DFT results

Compound  Case  Functional  Ge–O(leaving group) Wiberg bond index  IAO atomic charge at the Ge centre [e]  IAO charge on the leaving O [e]
Ge(OH)₃-OGe(OH)₃ cluster model of GeO₂ at the second transition state of Ge–O cleavage by F⁻(aq)  4 further explicit waters, etchant at 1 mol/L, associative path; at this point: H transfer  ωB97M-V/SMD//B3LYP-D4  0.49  1.76  -0.88